Simulation summary

compound	space group	functional	net magnetization [μB/atom]
MgPSe3	R-3	DFT-PBE	0.00
Cs<sub>3</sub>TlTeS	P-1	optB86b-vdW	0.00
GdMg<sub>5</sub>Rh<sub>4</sub>	P4/m	DFT-r2SCAN	0.00
LiTiCo<sub>2</sub>H<sub>6</sub>	Fm-3m	DFT-r2SCAN	0.00
TlLuTe<sub>2</sub>	R-3m	DFT-r2SCAN	0.00
MnRh<sub>2</sub>Se<sub>4</sub>	Cm	r2SCAN+rVV10	0.00
LiCaP	Pnma	DFT-HSE06	0.00
rhombohedral CdO₆Sr₂W	R3̄, #148	r2SCAN+rVV10	0.00
BaCrO2	P4/mmm	r2SCAN+U	0.00
IrAl<sub>5</sub>	I4/mcm	DFT-PBE	0.00
MgIr2Pt2Zn3	P4/mmm	DFT-r2SCAN	0.00
Mn<sub>2</sub>RuAl<sub>2</sub>	I4/mmm	DFT-r2SCAN	0.00
Be<sub>3</sub>BN<sub>3</sub>	P6<sub>3</sub>/mmc	DFT-r2SCAN	0.00
LaFe12	I4/mmm	DFT-r2SCAN	2.35
nickel ditelluride	Pa-3	DFT-r2SCAN	0.00
BaZnTl	P63/mmc	DFT-r2SCAN	0.20